First-principles data

HSE06@PBE predicts that Li4SrSe2Br2 [P4/mmm] (uniaxially strained by +1.5% along [110], zero transverse strain) has a calculated Eg of 3.64 eV.
PBEsol+D3(BJ) gives ordered In0.5Al0.5P0.5As0.5 [Pmm2] (remark: doubtful: it includes the strain energy of another functional's geometry) an enthalpy of formation of -0.28 eV atom⁻¹.
DFT (r2SCAN) predicts that indium monoiodide [Cmcm] ([010] axis strained uniaxially by -1.6%) has a calculated smallest direct gap of 1.570 eV.
DFT (PBE) gives TiPt3Si3Ge [Pm] a unit-cell parameter a of 5.590 Å, a lattice constant b of 3.630 Å, a lattice constant c of 6.295 Å, a volumetric mass density of 10.27 g cm⁻³, a mean distance to the closest neighbouring atom of 2.466 Å and an angle β between the conventional lattice vectors a and c of 90.19 deg.